Simulation summary

We ran r2SCAN meta-GGA on the (110) surface of CdDy (space group Pm$\bar{3}$m, #221) and found that its surface formation energy is 1.08 J/m2.
We ran r2SCAN meta-GGA on the (211) surface of cubic BAs (remark: may be polar) and found that its surface formation energy is 1.91 J/m2.
We ran r2SCAN meta-GGA on the (031) surface of SnTi$_{2}$CaO$_{6}$ (space group Amm2, #38) and found that its surface formation energy is 1.04 J/m2.
We ran r2SCAN meta-GGA on the (001) surface of GaLaTe$_{2}$ (space group P2$_{1}$/m, #11) and found that its surface formation energy is 0.43 J/m2.
When the (012) surface of In$_{2}$Pt$_{2}$Sc (space group Pmmn, #59) is calculated with r2SCAN+rVV10, the surface formation energy is 1.35 J/m2.
We ran r2SCAN meta-GGA on the (021) surface of BaMg5Ga3 (space group Cmcm) and found that its surface formation energy is 0.78 J/m2.
We ran r2SCAN+rVV10 on the (201) surface of strontianite (SrCO$_{3}$) and found that its surface formation energy is 0.73 J/m2.
We ran r2SCAN+rVV10 on the (111) surface of Al$_{2}$Zn$_{3}$Ba (space group Cmcm, #63) and found that its surface formation energy is 0.85 J/m2.
We ran r2SCAN meta-GGA on the (3$\bar{1}$$\bar{2}$1) surface of Fe$_{3}$MnSi$_{4}$ (space group R3, #146) and found that its surface formation energy is 2.01 J/m2.
We ran r2SCAN meta-GGA on the (111) surface of AlIn$_{4}$Zr$_{5}$ (space group P4/mmm, #123) and found that its surface formation energy is 1.43 J/m2.
When the (110) surface of CaNa$_{6}$Br$_{8}$ (space group Fm$\bar{3}$m, #225) is calculated with r2SCAN meta-GGA, the surface formation energy is 0.28 J/m2.
We ran r2SCAN meta-GGA on the (11-21) surface of Ta2V3Si (space group P63/mmc) and found that its surface formation energy is 2.73 J/m2.
We ran r2SCAN meta-GGA on the (10-1) surface of NaAgGa2O4 (space group P21) and found that its surface formation energy is 0.88 J/m2.
When the (111) surface of CuCaSi$_{2}$ (space group Cmcm, #63) is calculated with r2SCAN meta-GGA, the surface formation energy is 0.99 J/m2.
When the (110) surface of Zn$_{3}$Ag$_{2}$Ba (space group Cmcm, #63) is calculated with r2SCAN meta-GGA, the surface formation energy is 0.72 J/m2.
We ran r2SCAN meta-GGA on the (010) surface of MgCaF$_{4}$ (space group C2/c, #15) and found that its surface formation energy is 0.62 J/m2.